| compound | space group | case | method | remark | result | observed |
|---|---|---|---|---|---|---|
| NbSbTe4 | Pmn21 | 2D sheet, 1L nanosheet | DFT-LDA | - | DOS within ~0.2 eV of E_F 0.544 states/eV per atom | - |
| ScSbSeTe2 | - | sheet | DFT (PBEsol) | doubtful | electron affinity (EA) 4.9 eV | - |
| NbP2Ta | Imm2 | - | DFT-LDA | - | theoretical electronic band gap 0.0 eV | - |
| trigonal selenium | - | Br(Se), 1 out of 27 | PBE+D3(BJ) | doubtful | cell spin magnetic moment 0.185 Bohr magnetons; largest atomic spin magnetic moment 0.018 Bohr magnetons | - |
| AgCoCu2 (110) surface | P4/mmm | 5.7 Å thick film | DFT (PBE) | - | net spin moment 0.4 μB per atom | - |
| GeSi7Ta2W2 | Imm2 | V(Si) (q = 0) (site 2 of 7), 24-atom simulation cell, with respect to the elemental phases | DFT-LDA | doubtful: it includes the strain energy of another functional's geometry | E_form 3.5 eV | - |
| Ge2Si4W3 | Fmm2 | V(Si) (q = 0) (next to 5 Si and 5 W), 27-atom simulation cell, with respect to the elemental phases | DFT (PBEsol) | - | E_form 2.8 eV | - |
| rutile titanium dioxide | - | V(Ti) (q = 0), 24-atom supercell | PBE0 | doubtful | theoretical largest E_g near the Fermi energy 2.152 eV | undoped TiO2 (rutile, P42/mnm): band gap 3.0 eV (direct) |
| rock-salt magnesium telluride (110) surface | - | 8.4 Å thick film | r2SCAN meta-GGA | - | surface energy γ 0.5 J/m² | - |
| C2MoW (10-10) surface | P-3m1 | 5.1 Å thick film | DFT (PBEsol) | doubtful: it includes the strain energy of another functional's geometry | surface energy γ 2.8 J/m² | - |
| Sc3GaN4 | I4/mmm | (100) surface, 4.5 Å film | r2SCAN meta-GGA | - | surface energy γ 1.1 J/m² | - |
| MoTi (010) surface | Cmmm | 7.0 Å thick film | DFT (PBEsol) | - | DOS within ~0.2 eV of E_F 1.296 states/eV per atom | - |
| CaSb2Zn2 (10-11) surface | P-3m1 | 10.4 Å thick film | r2SCAN meta-GGA | - | ionization energy 4.2 eV | - |
| Ga4Se3S | - | sheet | r2SCAN meta-GGA | doubtful | electron affinity (EA) 3.7 eV | - |
| GeSi2Sn (11-20) surface | P3m1 | 6.1 Å film with H-terminated surfaces | DFT (PBE) | - | electron affinity (EA) 3.1 eV | - |
| 3R-molybdenum disulfide | - | 2D sheet, 4-layer | HSE06@PBE | - | theoretical electronic band gap 1.4 eV | - |
| MoN2W (10-10) surface | P-3m1 | 7.3 Å thick film | r2SCAN meta-GGA | - | DOS within ~0.2 eV of E_F 0.357 states/eV per atom | - |
| La2ScInO6 | P21/c | - | r2SCAN+rVV10 | - | theoretical smallest direct gap 4.842 eV | - |
| NbW (010) surface | Cmmm | 11.3 Å thick film | PET-MAD-S 1.6 (machine-learned potential) | - | surface energy γ 2.8 J/m² | - |
| zinc-blende indium antimonide (110) surface | F-43m | 11.7 Å thick film | HSE06 hybrid DFT | - | ionization energy 4.9 eV | ionisation energy 4.77 eV (single crystal, (110) face, 300 K, p-type, 5e14 cm-3, photoelectric emission) |
| MoS8W3 | P-6m2 | P(S) (site 2 of 4), 1 out of 24 | rVV10 | - | theoretical energy separation between the highest filled and lowest empty states 0.000 eV | - |
| Al2As2In3Sb3 (100) surface | Imm2 | 4.4 Å thick film | rev-vdW-DF2 | doubtful: it includes the strain energy of another functional's geometry | surface energy γ 0.5 J/m² | - |
| LaAlO3 | I4/mcm | (100) surface, 8.1 Å film | PET-OMAD-S (machine-learned potential) | - | surface energy γ 1.0 J/m² | - |
| Ag2Al2Cu | Immm | - | DFT (PBE) | - | DOS within ~0.4 eV of E_F 0.313 states/eV per atom | - |
| Ca3F8Pb | Pm-3m | S(F), 1 out of 16 | DFT (PBE) | - | cell spin magnetic moment 0.999 Bohr magnetons; largest atomic spin magnetic moment 0.332 Bohr magnetons | - |
| lithium nitride hydride (001) surface | I41/a | 4.9 Å thick film | r2SCAN meta-GGA | - | electron affinity (EA) 1.2 eV | - |
| PbGeSi6C6Sn2 | Pm | - | rVV10 | - | formation energy 0.3 eV/atom | - |
| half-Heusler titanium nickel tin (110) surface | F-43m | 4.1 Å thick film | DFT (PBEsol) | - | surface energy γ 1.9 J/m² | - |
| TiGeSi | P2 | - | DFT-LDA | - | DOS within ~0.4 eV of E_F 0.381 states/eV per atom | - |
| AgCu2Sn | Cmcm | (001) surface, 11.0 Å film | DFT-LDA | doubtful: it includes the strain energy of another functional's geometry | surface energy γ 1.1 J/m² | - |
| chromium tribromide | R-3 | 2D sheet, 2-layer | DFT-LDA | - | ionization energy 6.2 eV | - |
| CdZn3S3Te | P3m1 | Cl substituting for Te, 1 in 4 | r2SCAN meta-GGA | - | ΔE_sub 0.3 eV | - |